We ran r2SCAN+rVV10, against HSE06's band edges on hydrogen in an interstitial position ($\mathrm{H_{i}}$) in Ba$_3$ScBi$_3$ (Cmce) and found that its defect's deepest level, from the nearer band edge is 0.34 eV, its defect's donor level, below the conduction-band bottom is 0.90 eV, its defect's acceptor level, above the valence-band top is 0.34 eV and its formation energy of interstitial H⁺ at the valence-band top is 0.87 eV.

When hydrogen in an interstitial position ($\mathrm{H_{i}}$) in CdSe$_2$ (Pbca) is calculated with r2SCAN+rVV10, against HSE06's band edges, the defect's deepest level, from the nearer band edge is 0.36 eV, the defect's donor level, below the conduction-band bottom is 0.95 eV, the defect's acceptor level, above the valence-band top is 0.36 eV and the formation energy of interstitial H⁺ at the valence-band top is 1.15 eV.

We ran r2SCAN, against HSE06's band edges on antimony at the tellurium position (SbTe) in Rb$_3$TlCu$_2$Nb$_2$O$_2$Te$_6$ (P2$_1$) and found that its defect's deepest level, from the nearer band edge is 0.77 eV and its defect's acceptor level, above the valence-band top is 0.77 eV.

When silicon at the antimony position (SiSb) in ordered Ga$_{0.5}$Al$_{0.5}$Sb (P$\bar{4}$m2) is calculated with a hydrogen-like model (on r2SCAN+rVV10's band mass) (remark: a hydrogen-like estimate), the defect's deepest level, from the nearer band edge is 0.02 eV and the Si's acceptor level above the valence-band top is 0.02 eV.

We ran r2SCAN, against HSE06's band edges on lithium at the magnesium position (LiMg) in Mg$_3$RuI$_8$ (R$\bar{3}$m) (remark: relaxed again to a volume 10% larger than its try's) and found that its defect's deepest level, from the nearer band edge is 1.08 eV, its defect's acceptor level, above the valence-band top is 1.08 eV, its defect's classical barrier to capture is 3.57 eV and its peak energy of the acceptor's emission is 1.44 eV.

We ran r2SCAN+rVV10, against HSE06's band edges on arsenic at the selenium position (AsSe) in ordered BeTe$_{0.5}$Se$_{0.5}$ (Pca2$_1$) and found that its defect's deepest level, from the nearer band edge is 0.58 eV and its defect's acceptor level, above the valence-band top is 0.58 eV.

We ran r2SCAN+rVV10, against HSE06's band edges on hydrogen in an interstitial position ($\mathrm{H_{i}}$) in Ga$_4$Al$_5$Sb$_9$ (P3m1) and found that its defect's deepest level, from the nearer band edge is 0.33 eV, its defect's donor level, below the conduction-band bottom is 0.80 eV, its defect's acceptor level, above the valence-band top is 0.33 eV and its formation energy of interstitial H⁺ at the valence-band top is 1.53 eV.

We ran r2SCAN, against HSE06's band edges on Ga on Ge's site in GeS2 (Fdd2) and found that its defect's deepest level, from the nearer band edge is 1.15 eV and its defect's acceptor level, above the valence-band top is 1.15 eV.